Computed values

Task: estimate the DFT (r2SCAN) result for the (11-20) surface of RuB (space group P-6m2) (8.5 Å film).
Answer: mean distance to the nearest neighbour 2.103 Å, distance between the film's outermost nuclei 7.063 Å and shortest distance between two atoms 2.021 Å

Task: estimate the DFT (r2SCAN) result for ScRh4Ga3 (10-10) (space group No. 166) (6.2 Å thick layer).
Answer: mean distance to the nearest neighbour 2.520 Å, distance between the film's outermost nuclei 5.195 Å and shortest distance between two atoms 2.375 Å

Task: estimate the DFT (r2SCAN) result for Ti3Au5 (1 1 0) (space group No. 123) (7.2 Å thick layer).
Answer: mean distance to the nearest neighbour 2.735 Å, distance between the film's outermost nuclei 5.112 Å and shortest distance between two atoms 2.674 Å

Q: What does DFT-PBEsol give for a (10-10) film of Ca2YGa6 (about 13 Å thick ({11-20} on the underlying hexagonal axes), with Sc for the outermost Ca)?
A: The mean distance to the nearest neighbour is 2.712 Å, the height between the outermost atoms is 11.20 Å and the distance from a replaced site to the nearest atom of the rest of the film is 2.970 Å.

Task: estimate the DFT (r2SCAN) result for the (010) surface of Pd3As2 (space group Ibam) (5.1 Å film).
Answer: mean distance to the nearest neighbour 2.425 Å, distance between the film's outermost nuclei 2.818 Å and shortest distance between two atoms 2.408 Å

Q: What does DFT (r2SCAN) give for HfZr2Zn3 (1 1 0) (space group No. 123) (11.6 Å thick layer)?
A: The mean distance to the nearest neighbour is 2.851 Å, the distance between the film's outermost nuclei is 9.403 Å and the shortest distance between two atoms is 2.821 Å.

Task: estimate the DFT (r2SCAN) result for oP10-CrB4 (0 0 1) (7.1 Å thick layer).
Answer: mean distance to the nearest neighbour 1.760 Å, distance between the film's outermost nuclei 5.477 Å and shortest distance between two atoms 1.652 Å

Q: What does DFT (r2SCAN) give for CuO (1 0 0) (space group No. 87) (10.3 Å thick layer)?
A: The mean distance to the nearest neighbour is 1.903 Å, the distance between the film's outermost nuclei is 8.461 Å and the shortest distance between two atoms is 1.874 Å.